DFT results

the reaction Rh(cod)(Cp)* → Rh(Cp)* + cod* on Rh(211) (cod: 1,5-cyclooctadiene) was studied in harmonic transition-state theory on optB88-vdW//rev-vdW-DF2 (remark: the same calculation in rev-vdW-DF2 missed its lab check on barriers; DFT didn't follow the whole path), where its log10 k<sub>f</sub>(200 °C) in s⁻¹ equals 9.5, its log10 k<sub>f</sub>(300 °C) in s⁻¹ equals 10.2, its log10 k<sub>f</sub>(400 °C) in s⁻¹ equals 10.7, its log10 k<sub>b</sub> (s⁻¹ per site, unit coverages) at 300 °C equals -4.0 and its log10 γ at 300 °C, γ = reaction probability per gas-surface collision equals 0.0. Within ωB97X-D3(BJ), an intermediate in the gas-phase ligand-exchange reaction CrO<sub>2</sub>Cl<sub>2</sub> + BH<sub>3</sub> → CrH(O)<sub>2</sub>Cl + BH<sub>2</sub>Cl (S = 0, new bonds formed and old bonds not yet broken) is found to have a relative entropy at 298 K and 1 bar (vs. separated reactants) of -143.8 J/(mol K), a length of the additional Cr-B bond between the two reactants of 2.49 Å, a MBO(Cr–B) for the additional bond between reactants 1 and 2 of 0.26 and a Hirshfeld fragment charge (first reactant) of 0.12 e.